DFT results

We ran r2SCAN on HSE06 geometries on the (Ca_Al–Sc_Al) defect complex in w-AlN (charge 0, spin 1/2, about C1 symmetry, nucleus: N with 4 Al at 1.86 to 1.90 Å, 2.79 Å from the atom with the most spin) and found that its ¹⁴N nuclear quadrupole coupling constant is 0.10 MHz and its Voronoi atomic spin population ρ is 0.059 electrons.